Task: estimate the r2SCAN result for LaMgPd₂Al in P4/nmm.
Answer: net magnetic moment μ 0.00 Bohr magnetons per atom

Task: estimate the r2SCAN result for LiZr2Ta3N6 in P63/mcm.
Answer: net magnetic moment μ 0.00 Bohr magnetons per atom

Q: What does r2SCAN give for Sr2RuH6 in Fm-3m?
A: The net magnetic moment μ is 0.00 Bohr magnetons per atom.

Q: What does r²SCAN+rVV10 give for CaInN in P6₃mc?
A: The net magnetic moment μ is 0.00 Bohr magnetons per atom.

Task: estimate the HSE06+D3 result for Hg₃(BF₄)₂F₄ in P3̄c1.
Answer: net magnetic moment μ 0.00 Bohr magnetons per atom

Task: estimate the r2SCAN result for ReCo2Ni2 in C2/m.
Answer: net magnetic moment μ 0.00 Bohr magnetons per atom

Task: estimate the r2SCAN result for ZnBe3Te4 in I-42m.
Answer: net magnetic moment μ 0.00 Bohr magnetons per atom

Task: estimate the r2SCAN result for Lu8Zr7N6 in P-31m.
Answer: net magnetic moment μ 0.00 Bohr magnetons per atom